Simulation summary

| compound | case | theory | remark | ΔE(upright or heaped − flat-lying) [eV] |
|---|---|---|---|---|
| a 4-atom Re cluster on monolayer MoSe2 | unreacted with the surface | HSE06+D3(BJ)//r²SCAN+rVV10 | the same calculation in r2SCAN+rVV10 missed its lab check; rests on an intact structure that is metastable against reacting with the surface | -0.41 |
| Mg cluster (n = 2) deposited on α-cristobalite SiO2(101) with 4.9 Q³ (single) silanols per nm² | not reacted with the substrate | GGA-PBEsol | the same calculation in r2SCAN+rVV10 missed its lab check; may include a change of the surface itself | 0.05 |
| Sb_5 on H-terminated Si(100)-(2×1), one H per dimer atom | not reacted with the substrate | r²SCAN+rVV10 | this method missed its lab check; the flat form isn't level | -1.08 |
| cluster of 2 Fe atoms on the bare RuO2(110) surface | not reacted with the substrate | GGA-PBEsol | the same calculation in r2SCAN+rVV10 missed its lab check; the slab's magnetism may be an artefact | 2.38 |